{"compound": "germanium diselenide", "space_group": "R-3m", "method": "HSE06+D3(BJ)", "remark": "doubtful: it relaxed to a cell whose proportions differ from the given one's by over 8%", "computed band gap [eV]": 0.00, "experimental value": "GeSe2 (amorphous): optical gap 2.2 eV (optical absorption)"}
{"compound": "GaO4ScZn", "space_group": "R3m", "system": "-0.75% equibiaxial strain in (0001)", "method": "PBEsol", "remark": "without LO-TO splitting", "highest zone-center phonon [cm⁻¹]": 648}